DFT results

r2SCAN+rVV10 run on a parallel bilayer of CaI2 with its upper layer shifted 7/12 of the cell's long diagonal from AbC CaB stacking, sites lettered from the bottom, anions in capitals, AbC AbC is at 1/3 (remark: not checked against measurements) finished: energy relative to AbC AbC stacking = 11.76 meV per unit cell, interlayer spacing between the facing atomic planes = 3.575 Å
LDA run on heterobilayer of SnSSe over SnS2, stacked AbC CaB, with atomic planes Se, Sn, S from the bottom up in the upper layer, site order bottom to top, uppercase = anion, coherently strained layers (remark: not checked against measurements) finished: energy relative to AbC AbC stacking = 83.87 meV per unit cell, interlayer spacing between the facing atomic planes = 3.654 Å, electrostatic potential step (vacuum above minus below) = -310.3 mV
r2SCAN+rVV10 run on parallel CdI2-type ZnBr2-on-ZrSe2 bilayer in AbC BcA registry, site order bottom to top, uppercase = anion, coherently strained layers (remark: not checked against measurements) finished: energy relative to AbC AbC stacking = 9.81 meV per unit cell, interlayer spacing between the facing atomic planes = 3.264 Å, electrostatic potential step (vacuum above minus below) = 55.7 mV, interlayer breathing mode of rigid layers = 29.4 cm-1, electron transfer from the lower layer to the upper = -1.45 ×10¹² cm⁻²
rev-vdW-DF2 run on ZrSSe (S-Zr-Se from the bottom) on HfSe2 bilayer in AbC BcA stacking, site order bottom to top, uppercase = anion, coherently strained layers (remark: not checked against measurements; sensitive to the choice of valence shells) finished: energy relative to AbC AbC stacking = 30.90 meV per unit cell, interlayer spacing between the facing atomic planes = 3.126 Å
optB86b-vdW run on a bilayer of PtSSe (S-Pt-Se from the bottom) on ZrS2 midway between AbC AbC and AbC BcA stacking, sites lettered from the bottom, anions in capitals, strained to a common lattice (remark: not checked against measurements; sensitive to the choice of valence shells) finished: energy relative to AbC AbC stacking = 36.98 meV per unit cell, interlayer spacing between the facing atomic planes = 3.001 Å
rev-vdW-DF2 run on monolayer ZrSSe on monolayer SnSe2, Se-Zr-S from the bottom, in the stacking halfway between AbC AbC and AbC BcA, site order bottom to top, uppercase = anion, coherently strained layers (remark: not checked against measurements; sensitive to the choice of valence shells) finished: energy relative to AbC AbC stacking = 25.86 meV per unit cell, interlayer spacing between the facing atomic planes = 3.127 Å
r2SCAN+rVV10 run on parallel bilayer of MgI2 with its upper layer shifted 5/6 of the cell's long diagonal from AbC CaB stacking, upper-case anion and lower-case cation sites, lettered from below, AbC AbC located at 1/3 (remark: not checked against measurements) finished: energy relative to AbC AbC stacking = 40.93 meV per unit cell, interlayer spacing between the facing atomic planes = 3.995 Å
LDA run on parallel MgBr2/SnSe2 bilayer (MgBr2 on top) halfway between AbC AbC and AbC BcA stacking, site order bottom to top, uppercase = anion, coherently strained layers (remark: not checked against measurements) finished: energy relative to AbC AbC stacking = 14.90 meV per unit cell, interlayer spacing between the facing atomic planes = 3.221 Å, electrostatic potential step (vacuum above minus below) = 142.2 mV
r2SCAN+rVV10 run on parallel bilayer of CdI2-type CaBr2 with its upper layer shifted 7/12 of the cell's long diagonal from AbC CaB stacking, upper-case anion and lower-case cation sites, lettered from below, AbC AbC located at 1/3 (remark: not checked against measurements) finished: energy relative to AbC AbC stacking = 6.68 meV per unit cell, interlayer spacing between the facing atomic planes = 3.239 Å
r2SCAN+rVV10 run on bilayer of SnSSe (S-Sn-Se from the bottom) midway between AbC AbC and AbC BcA stacking, stacking notation starts at the bottom, capitals mark anions (remark: not checked against measurements) finished: energy relative to AbC AbC stacking = 22.03 meV per unit cell, interlayer spacing between the facing atomic planes = 3.256 Å, electrostatic potential step (vacuum above minus below) = 562.7 mV
r2SCAN+rVV10 run on parallel MgCl2/SnS2 bilayer (MgCl2 on top) halfway between AbC AbC and AbC BcA stacking, site order bottom to top, uppercase = anion, coherently strained layers (remark: not checked against measurements) finished: energy relative to AbC AbC stacking = 11.04 meV per unit cell, interlayer spacing between the facing atomic planes = 3.252 Å, electrostatic potential step (vacuum above minus below) = 74.4 mV
LDA run on ZrSSe (Se-Zr-S from the bottom) on PtSe2 bilayer in AbC BcA stacking, site order bottom to top, uppercase = anion, coherently strained layers (remark: not checked against measurements) finished: energy relative to AbC AbC stacking = 55.01 meV per unit cell, interlayer spacing between the facing atomic planes = 2.971 Å, electrostatic potential step (vacuum above minus below) = 12.7 mV, interlayer shear mode of rigid layers = 11.9 cm-1, interlayer breathing mode of rigid layers = 32.3 cm-1
LDA run on parallel bilayer of CdI2-type PbBr2 in AbC CaB stacking, stacking notation starts at the bottom, capitals mark anions (remark: not checked against measurements) finished: energy relative to AbC AbC stacking = 68.25 meV per unit cell, interlayer spacing between the facing atomic planes = 3.642 Å
r2SCAN+rVV10 run on a bilayer of ZrSSe (S-Zr-Se from the bottom) on ZrSe2 in AbC BcA stacking, sites lettered from the bottom, anions in capitals, strained to a common lattice (remark: not checked against measurements) finished: energy relative to AbC AbC stacking = 23.95 meV per unit cell, interlayer spacing between the facing atomic planes = 3.182 Å, electrostatic potential step (vacuum above minus below) = -119.0 mV, interlayer shear mode of rigid layers = 10.8 cm-1, interlayer breathing mode of rigid layers = 31.5 cm-1, electron transfer from the lower layer to the upper = 1.07 ×10¹² cm⁻²
optB86b-vdW run on bilayer of BiTeI (I-Bi-Te from the bottom) on BiTeI (Te-Bi-I from the bottom) midway between AbC AbC and AbC BcA stacking, stacking notation starts at the bottom, capitals mark anions (remark: not checked against measurements; sensitive to the choice of valence shells) finished: energy relative to AbC AbC stacking = 19.46 meV per unit cell, interlayer spacing between the facing atomic planes = 3.424 Å